harmonic transition-state theory on r2SCAN+rVV10//rev-vdW-DF2 predicts that the reaction Zn(C2H5)F* → Zn(C2H5)* + F* on Mo(110) (remark: the same calculation in rev-vdW-DF2 missed its lab check on barriers; no saddle, as the path falls straight to the products) has a log10 of the reverse rate coefficient in s⁻¹ per surface site at 300 °C, for unit coverages of the reacting species of 8.7 and a common logarithm of the reaction probability per molecule striking the surface from the gas at 300 °C of 0.0.
harmonic transition-state theory on RPBE//rev-vdW-DF2 gives SiH$_2$(CH$_3$)$_2$* → SiH(CH$_3$)$_2$* + H* on Ru(0001) (remark: it probably has a faster way to split; no saddle was found on the path; a reactant or product has no intact minimum) a log10 of the reverse rate coefficient in s⁻¹ per surface site at 300 °C, for unit coverages of the reacting species of 12.7.
harmonic transition-state theory on r2SCAN+rVV10//rev-vdW-DF2 predicts that SiHCl* → SiH* + Cl* on the Si-terminated tetragonal MoSi$_2$(112) surface (remark: the same calculation in rev-vdW-DF2 missed its lab check on barriers; the surface itself rearranges) has a log10 of the reverse rate coefficient in s⁻¹ per surface site at 300 °C, for unit coverages of the reacting species of 5.9.